Simulation summary

## La4P3O4 in Amm2, #38
r2SCAN meta-GGA results
ħω_p: 1.57 eV
square root of the mean-square Fermi velocity: 5.34 ×10⁵ m/s
ρ·λ: 106 ×10⁻¹⁶ Ω m²
lowest Drude plasma frequency: 0.21 eV
largest intraband plasma frequency: 2.69 eV
ρ × λ (best axis): 36.2 ×10⁻¹⁶ Ω m²

## Ni3Cu in Pmmn, #59
r2SCAN meta-GGA results
ħω_p: 5.60 eV
square root of the mean-square Fermi velocity: 3.88 ×10⁵ m/s
ρ·λ: 8.45 ×10⁻¹⁶ Ω m²
lowest Drude plasma frequency: 5.43 eV
largest intraband plasma frequency: 5.88 eV
ρ × λ (best axis): 7.59 ×10⁻¹⁶ Ω m²